DFT results

Q: What does DFT (r2SCAN) give for B migration by the interstitial mechanism in HfO2 (polar orthorhombic, charge -1) (remark: this method missed its lab check)?
A: The migration barrier (along [1 0 0]) is 1.21 eV.

Q: What does r2SCAN+rVV10 with HSE06 band edges give for a selenium self-interstitial (Se_i) in YSbSe3 [P21/m, #11] (at the chemical potential limit most favorable to the defect) (remark: further charges may be stable)?
A: The formation energy with Fermi level at valence band top (charge 0) is 1.07 eV, the formation energy with Fermi level at valence band top (charge -1) is 2.27 eV and the formation energy with Fermi level at valence band top (charge -2) is 2.57 eV.

Q: What does r2SCAN+rVV10 give for BaSeF (111) [C2/m, #12] (Se-terminated, with F beneath)?
A: The surface energy is 0.47 J/m2.

Task: estimate the r2SCAN+rVV10 result for the (010) surface of MgZnSe2 [Cm] (ending in MgZnSe2 over MgZnSe2).
Answer: tensile surface stress averaged over directions 0.3 N/m